Crystal & Method & Remark & Result \\
\hline
crystalline AlW deposited on HfO$_{2}$, with 2 interfacial O atoms per nm² & r2SCAN & a learned potential made the glass; this method failed its lab check & effective work function (EWF) 3.765 eV \\
largely disordered LuNi deposited on ZrO$_{2}$, with 7 interfacial O atoms per nm² & r2SCAN & a learned potential made the glass; this method failed its lab check & effective work function (EWF) 3.490 eV \\
crystalline Ti3Nb on amorphous HfO2 & r2SCAN & a learned potential made the glass; this method failed its lab check & effective work function (EWF) 3.720 eV \\
crystalline AlNb deposited on ZrO$_{2}$, with 7 interfacial O atoms per nm² & r2SCAN & a learned potential made the glass; this method failed its lab check & effective work function (EWF) 3.702 eV \\
W$_{3}$Zr deposited on ZrO$_{2}$ & r2SCAN & a learned potential made the glass; this method failed a lab check: effective work function on HfO₂ & effective work function (EWF) 3.781 eV \\
largely disordered Ti$_{3}$Ni deposited on Al$_{2}$O$_{3}$, with 7 interfacial O atoms per nm² & r2SCAN & a learned potential made the glass; this method failed its lab check & effective work function (EWF) 3.534 eV \\
Zn$_{3}$V deposited on SiO$_{2}$ & r2SCAN & a learned potential made the glass & effective work function (EWF) 4.027 eV; vacuum work function of the separated metal slab 4.322 eV; W$_{sep}$ (unrelaxed) 0.175 J m⁻² \\
largely disordered Zn$_{3}$Al deposited on HfSiO$_{4}$, with 7 interfacial O atoms per nm² & r2SCAN & a learned potential made the glass; this method failed its lab check & effective work function (EWF) 4.324 eV \\
crystalline Ta3HfC4 on amorphous ZrO2 with 7 O/nm² between them & r2SCAN & a learned potential made the glass; this method failed its lab check & effective work function (EWF) 3.663 eV \\
Cd$_{3}$In deposited on ZrO$_{2}$ & r2SCAN & a learned potential made the glass; this method failed a lab check: effective work function on HfO₂ & effective work function (EWF) 3.913 eV \\
crystalline HfNb on amorphous HfSiO4 with 4.5 O/nm² between them & r2SCAN & a learned potential made the glass; this method failed its lab check & effective work function (EWF) 3.996 eV \\
Hf3Mo on amorphous Al2O3 & r2SCAN & a learned potential made the glass; this method failed a lab check: effective work function on HfO₂ & effective work function (EWF) 3.689 eV \\
crystalline VWC$_{2}$ deposited on HfO$_{2}$, with 7 interfacial O atoms per nm² & r2SCAN & a learned potential made the glass; this method failed its lab check & effective work function (EWF) 4.678 eV \\
crystalline NbZrN$_{2}$ deposited on HfO$_{2}$, with 7 interfacial O atoms per nm² & r2SCAN & a learned potential made the glass; this method failed its lab check & effective work function (EWF) 4.671 eV \\
largely disordered PtTi deposited on HfO$_{2}$, with 4.5 interfacial O atoms per nm² & r2SCAN & a learned potential made the glass; this method failed its lab check & effective work function (EWF) 4.096 eV \\
Sb$_{3}$Al deposited on HfO$_{2}$ & r2SCAN & a learned potential made the glass; this method failed a lab check: effective work function on HfO₂ & effective work function (EWF) 3.754 eV \\